Compound; System; Theory; Rise of the WF (at 173.58 fs) [Å]; Rise of the WF (at 229.16 fs) [Å]
initially clean W(110) surface with F at a coverage of 1.2 × 10¹⁴ cm⁻²; recoil ejection of WF from the surface, recoil of 11.43 eV along the outward normal given to the entire WF group with the ligands it shares with neighbours, 10 W–W and 1 F–W surface bonds, W 1.62 Å beneath the top atom, cell area 0.85 nm², 0 K, one trajectory; r2SCAN molecular dynamics; 3.53; 4.01